{"compound": "CsCrBr4", "space_group": "C2/c", "method": "DFT (PBE)", "ΔE_f [eV per atom]": -1.1}
{"compound": "Cu2Mo2Ti3Zr5", "space_group": "P4mm", "method": "r2SCAN meta-GGA", "ΔE_f [eV per atom]": -0.1}
{"compound": "Al2CdSe4", "space_group": "Amm2", "method": "HSEsol", "ΔE_f [eV per atom]": -0.9}
{"compound": "Sn2Te4Th", "space_group": "I-42d", "method": "r2SCAN+rVV10", "ΔE_f [eV per atom]": -0.7}
{"compound": "CuF6FeNa2", "space_group": "Fm-3m", "method": "r2SCAN+U", "ΔE_f [eV per atom]": -2.4}
{"compound": "G-phase Fe16Nb6Si7", "method": "r2SCAN meta-GGA", "ΔE_f [eV per atom]": -0.3}
{"compound": "SrRu6As4", "space_group": "P-6m2", "method": "DFT (PBE)", "ΔE_f [eV per atom]": -0.3}
{"compound": "CrO4Zn", "space_group": "I4_1/amd", "method": "r2SCAN meta-GGA", "ΔE_f [eV per atom]": -1.7}
{"compound": "NaFe2F6", "space_group": "P2", "method": "r2SCAN+U", "ΔE_f [eV per atom]": -2.7}
{"compound": "NbVB3", "space_group": "Cmcm", "method": "r2SCAN meta-GGA", "ΔE_f [eV per atom]": -0.8}
{"compound": "BCO6V2", "space_group": "R32", "method": "DFT (PBE)", "ΔE_f [eV per atom]": -1.9}
{"compound": "B3CSc2", "space_group": "Pmm2", "method": "r2SCAN+rVV10", "ΔE_f [eV per atom]": -0.8}
{"compound": "AsBePd", "space_group": "F-43m", "method": "r2SCAN meta-GGA", "ΔE_f [eV per atom]": -0.2}
{"compound": "Sr5PtCdTl", "space_group": "Fmmm", "method": "r2SCAN meta-GGA", "ΔE_f [eV per atom]": -0.5}
{"compound": "Cl2F2Th", "space_group": "Cmcm", "method": "r2SCAN+rVV10", "ΔE_f [eV per atom]": -3.5}
{"compound": "NiOs2Ta", "space_group": "Pnma", "method": "r2SCAN meta-GGA", "ΔE_f [eV per atom]": -0.2}
{"compound": "CuF6Zr", "space_group": "I4/mmm", "method": "r2SCAN meta-GGA", "ΔE_f [eV per atom]": -3.2}
{"compound": "CsRh2As2", "space_group": "I4/mmm", "method": "r2SCAN+rVV10", "ΔE_f [eV per atom]": -0.7}
{"compound": "K2SnTe5", "space_group": "I4/mcm", "method": "r2SCAN meta-GGA", "ΔE_f [eV per atom]": -0.5}
{"compound": "Cs2Ag3InTe4", "space_group": "P42/mcm", "method": "r2SCAN+rVV10", "ΔE_f [eV per atom]": -0.6}
{"compound": "K2MoF6", "space_group": "P-3m1", "method": "r2SCAN+U", "ΔE_f [eV per atom]": -3.0}
{"compound": "Ba2OTe", "space_group": "P4/nmm", "method": "HSE06 hybrid DFT", "ΔE_f [eV per atom]": -2.3}
{"compound": "Cr2O3", "space_group": "R-3", "method": "r2SCAN+U", "ΔE_f [eV per atom]": -2.2, "lab value": "Cr2O3 (R-3c): formation enthalpy -2.3624 eV/atom (298 K)"}
{"compound": "NaCaYF6", "space_group": "P3", "method": "r2SCAN meta-GGA", "ΔE_f [eV per atom]": -4.1}